Simulation summary

Q: What does r2SCAN meta-GGA give for thortveitite-type chromium(II) diphosphate?
A: The mean distance from the Cr site to its 6 nearest neighbours is 2.239 Å.

Q: What does r2SCAN meta-GGA give for Mg₂ZrCrN₄ (space group P2/m)?
A: The mean distance from the Cr site to its 6 nearest neighbours is 2.104 Å.